First-principles data

Crystal & Symmetry & Method & ΔE(VB1–VB2) [eV] \\
\hline
half-Heusler titanium nickel tin & F-43m & r²SCAN & 0.00 \\